First-principles data

PBEsol ΔSCF on r2SCAN+rVV10 geometries gives a surface Hf atom (bonded to 5 F and 3 O, and to N of the adsorbate; 1.6 Å below the adsorbate-free surface's top heavy atom) beside intact adsorbed N2H4 on fluorinated monoclinic HfO2(-111), with 18.3 F per nm² (coverage 0.76 per nm²) (remark: its lab check passed, but had no case like this; the surface is metastable, as it has a lower form; its calibration, in a metal, may not carry over; a bond of the surface opens; less sure for a transition metal in a compound) a core-level Hf 4f7/2 binding energy (from the vacuum level of the adsorbate-free surface, calibrated to one measured line) of 24.26 eV.